[DFT (r2SCAN)] BiRh2Te3 (P2_1, No. 4): magnetic moment per atom = 0.00 μB/atom
[r2SCAN+rVV10] Rb2Na3InO4 (Pnnm, No. 58): cell volume per atom = 17.2 Å3/atom
[DFT (r2SCAN)] Rh2HfGa (I4/mmm, No. 139): ΔHf = -0.98 eV per atom
[DFT (r2SCAN)] Cs2ScInF6 (Fm-3m, No. 225): compression modulus = 38 GPa
[hybrid DFT (HSE06)] LiZnScO3 (Pnma, No. 62): computed energy band gap = 4.74 eV
[DFT (r2SCAN)] Al2CmN3 (Cmc21): rigidity modulus = 79 GPa, E-modulus = 205 GPa
[DFT (r2SCAN)] NdTm3S6 (30-1) (P2_1/m, No. 11) (remark: 4f levels left out): IP = 6.33 eV
[r2SCAN+U] cobaltic oxide (Co2O3) (Pbcn, No. 60), (100)-oriented surface, non-spin-polarized: E_surf = 1.61 J/m2
[DFT (r2SCAN)] V2Mo2O11 (P2_1/m, No. 11): compression modulus = 45 GPa
[the study of adsorption in BEEF-vdW (on RPBE's structures)] Ti2W3SbAs9 (001) (C2/m, No. 12): standard deviation of the hydrogen adsorption energy over the BEEF-vdW ensemble = 0.07 eV, BEEF-vdW ensemble spread in ΔE_ads(CO) = 0.15 eV, BEEF-vdW ensemble spread of the difference between the H* and CO* binding energies = 0.09 eV
[DFT (r2SCAN)] TaNi6Te2 (010) (Cmmm, No. 65), non-spin-polarized: work function = 4.10 eV
[DFT (r2SCAN)] TlMg7RhSn15O40 (Pm, No. 6): magnetic moment per atom = 0.00 μB/atom
[band alignment in G0W0 (on r2SCAN's bands)] (H3O)Ti2O3(HF)F3·2H2O (P21), (001) surface (remark: from the mean of two faces 2.5 eV apart): G₀W₀ ionisation potential (IP) = 9.71 eV, one-shot GW electron affinity at the most stable facet = 5.54 eV
[an optimally tuned hybrid (PBE-based)] Y5Bi2InS12 (C2/c): tuned short-range Hartree–Fock exchange fraction = 24.2 %, spread of the Wannier function used for tuning = 6.02 Å²
[DFT (r2SCAN)] Sc2Mg7 (R3m, No. 160): magnetic moment per atom = 0.00 μB/atom
[DFT (r2SCAN)] Mg12Pt8Zn5 (R3m, No. 160), Vac_Pt[0]: total magnetic moment change ΔM upon vacancy formation = 0.00 μB
[the study of adsorption in HSE06+D4 (starting from r2SCAN's structures)] Mo4GaB4 (001) (P-4m2, No. 115): O adsorption energy (HSE06+D4) = 0.00 eV
[r2SCAN+rVV10] RaBi2Te4 (R-3m, No. 166): compression modulus = 30 GPa
[DFT (r2SCAN)] La6VO12 (R-3, No. 148): magnetic moment per atom = 0.05 μB/atom
[DFT (r2SCAN)] Pd5Te (P-62m): magnetic moment per atom = 0.00 μB/atom
[DFT (r2SCAN)] Bi8Al2CrSi9O36 (Pm): magnetic moment per atom = 0.00 μB/atom
[r2SCAN+rVV10] NdBCTe (100) (Cmce, No. 64): E_surf = 0.20 J/m2
[DFT (r2SCAN)] Ga9Ge2BiAs6 (C2): cell volume per atom = 23.7 Å3/atom
[DFT (r2SCAN)] BaTh2N3 (0001) (P-3m1, No. 164): work function = 2.67 eV